DFT results

At the ωB97M-V/SMD//B3LYP-D4 level, the first intermediate in the aqueous cleavage of the Ge-Ge bond of Ge(GeH3)(OH)2-GeH3 (a cluster model of germanium) by HF2⁻ (6 further explicit waters, etchant at 1 mol/L, associative path; at this point: adduct) shows a Ge-Ge WBO (bond to leaving group) of 0.94, a central Ge atomic charge (IAO) of 0.91 e, an intrinsic atomic orbital (IAO) charge of the departing germanium of 0.28 e and a Ge-F WBO (newly formed bond) of 0.24.